Computed values

1. LuRbO2 in P6_3/mmc, (11-20) slab, 8.5 Å slab: r²SCAN+D3(BJ) electron affinity χ 0.8 eV
2. gray As in R-3m, two-dimensional structure, 1-layer-thick film: r²SCAN+D4 electron affinity χ 3.7 eV
3. Pb3MgS3Se in Cm, (010) slab, 10.2 Å slab: HISS electron affinity χ 3.8 eV
4. Pb5S2SeTe2 in C2/m, (010) surface, 4.4 Å film: HSE electron affinity χ 3.1 eV
5. GeP in R3m, two-dimensional structure, 1-layer-thick film: r²SCAN+D3(BJ) electron affinity χ 4.3 eV
6. BaCu2Sb2Se6 in P-1, (010) surface, 20.4 Å film: LDA electron affinity χ 4.7 eV
7. GaSe2 in P-1, sheet, 1 layer: TPSS electron affinity χ 3.9 eV
8. alpha-UO3 in P-3m1, (10-10) slab, 13.0 Å slab: r²SCAN+D3(BJ) electron affinity χ 5.7 eV
9. AlTlFr2F6 in Fm-3m, (110) slab, 6.4 Å slab: GGA-PBEsol electron affinity χ 1.8 eV
10. RhAsTe, (001) slab, ~12 Å thick: WC electron affinity χ 4.7 eV
11. RbBS3 in P2_1/c, (001) slab, 5.6 Å slab: GGA-PBEsol electron affinity χ 2.7 eV
12. PdLiRbF6 in P312, (11-20) slab, 7.9 Å slab: GGA-PBEsol electron affinity χ 7.4 eV
13. B3P2As in P3m1, (11-20) slab, 8.1 Å slab: r²SCAN electron affinity χ 4.9 eV
14. ordered W0.5Mo0.5S1.5Te0.5 in Cm, two-dimensional structure, 1-layer-thick film: rev-vdW-DF2 (remark: doubtful) electron affinity χ 4.7 eV
15. HgCd5Te6 in C2, (100) slab, 20.7 Å slab: TM electron affinity χ 4.2 eV
16. ordered InP0.25Sb0.75 in R3m, (11-20) slab, 11.2 Å slab: r²SCAN electron affinity χ 4.0 eV
17. BiSb3Te6, (010) film, about 8 Å thick (on the ordered crystal's own axes), with Se for the outermost Te: HISS electron affinity χ 4.3 eV
18. HgKSe in C2/m, (001) slab, 7.2 Å slab: GGA-PBEsol electron affinity χ 2.4 eV
19. AlGa2NAs2 in Cm, (010) slab, 3.7 Å slab: r²SCAN+SOC electron affinity χ 3.4 eV
20. Bi2HgCaBa in Cmc2_1, (010) slab, 9.3 Å slab: vdW-DF-cx electron affinity χ 2.4 eV
21. ordered Mg0.2Cd0.8S0.4Te0.6 in R3m, (11-20) slab, 6.6 Å slab: BEEF-vdW electron affinity χ 4.1 eV
22. perovskite ScYO3, (001) slab, 5.4 Å slab: r²SCAN+D3(BJ) electron affinity χ 2.2 eV
23. SrCF in C2/m, (010) surface, 10.2 Å film: LDA electron affinity χ 1.4 eV
24. PbGe2F6 in C2/m, (010) slab, 13.9 Å slab: r²SCAN electron affinity χ 2.2 eV
25. Bi2MgSr2 in Cmc2_1, (100) slab, 9.7 Å slab: LDA electron affinity χ 3.6 eV
26. Ca2RaAs2 in P-3m1, (11-20) slab, 7.3 Å slab: r²SCAN electron affinity χ 2.7 eV
27. Mo2Se3Te, sheet: HSE12s (remark: doubtful) electron affinity χ 4.1 eV
28. Bi2Se2Te, sulfur dopant on a selenium site (3-fold site) in a sheet, with 25% sulfur: BLYP (remark: doubtful) electron affinity χ 4.1 eV
29. HfCu2Sr2Se5 in C2/m, (010) slab, 8.0 Å slab: rev-vdW-DF2 electron affinity χ 3.5 eV
30. ordered ScSbSe1.5Te1.5, two-dimensional structure: WC (remark: doubtful) electron affinity χ 4.2 eV
31. Sn2PbK2Se4 in C2/m, (010) slab, 8.3 Å slab: r²SCAN+rVV10 electron affinity χ 2.5 eV
32. CdCN2 in I-42d, (110) slab, 10.3 Å slab: GGA-PBEsol electron affinity χ 3.8 eV